Crystal & System & Functional & Remark & Result \\
\hline
a 4-atom Cu cluster on Si(100)-(2×1), with one NH2 and one H on each dimer, and every NH2 on the same side of the row & lowest heaped or upright form & r2SCAN+rVV10 & an atom lies within the surface & shortest Cu-Cu distance in the cluster 2.38 Å; distance to the nearest surface H atom 1.69 Å; cluster charge by Bader (QTAIM) partitioning 0.09 e; cluster-projected net spin moment, Hirshfeld scheme 0.0 μ_B; E$_{adh}$, frozen free-cluster reference (positive = bound) 5.86 eV \\
Cu_2/NH-TiN(111) (full NH layer on the next N sites) & most stable flat-lying geometry & r2SCAN+rVV10 & an idealized termination & shortest Cu-Cu distance in the cluster 2.55 Å; distance to the nearest surface N atom 1.90 Å; cluster charge by Bader (QTAIM) partitioning 1.04 e; cluster-projected net spin moment, Hirshfeld scheme 0.0 μ_B; E$_{adh}$, frozen free-cluster reference (positive = bound) 2.40 eV \\
3-atom copper nucleus on α-cristobalite SiO$_{2}$(101) bearing 4.9 single (non-geminal) silanols per nm² & most stable flat-lying geometry & r2SCAN+rVV10 & may include a change of the surface itself & shortest Cu-Cu distance in the cluster 2.24 Å; distance to the nearest surface O atom 1.99 Å; cluster charge by Bader (QTAIM) partitioning 0.10 e; cluster-projected net spin moment, Hirshfeld scheme 0.7 μ_B; E$_{adh}$, frozen free-cluster reference (positive = bound) 1.74 eV \\